Compound; Symmetry; Theory; Volume [Å³ per atom]
rhombohedral ZnScO2; R3m, rhombohedral; r²SCAN; 12.5
orthorhombic YCoHfN3; Pmmn, orthorhombic; r²SCAN; 11.4
monoclinic CrSi2O5; C2/m, monoclinic; r²SCAN+U+rVV10; 14.7
orthorhombic TiCO3; Cmmm, orthorhombic; r²SCAN+U+rVV10; 11.1
trigonal VNiP8; P-31c, trigonal; r²SCAN; 14.7
monoclinic Hf2MoO7; P21/m, monoclinic; r²SCAN+rVV10; 15.3
monoclinic Ba3LaCuAs4; P21/c, monoclinic; r²SCAN; 31.8
GaO; Pnnm; r²SCAN+rVV10; 13.9
triclinic Ga2MoSe6; P1, triclinic; r²SCAN+rVV10; 24.7
rhombohedral LiSr3OsO6; R-3c, rhombohedral; r²SCAN; 13.6
triclinic Re3Se4Cl; P-1, triclinic; r²SCAN+rVV10; 22.2
monoclinic Cs4LiInSn3; Cc, monoclinic; r²SCAN; 44.5
cubic Nb4Fe3CoSb4; P-43m, cubic; r²SCAN; 17.4
rhombohedral Mn5AgGe4; R-3, rhombohedral; r²SCAN; 15.2
orthorhombic Cs3Au3Bi2; Cmce, orthorhombic; r²SCAN; 41.6
orthorhombic GaSn2Sb; Pmn21, orthorhombic; r²SCAN+rVV10; 31.6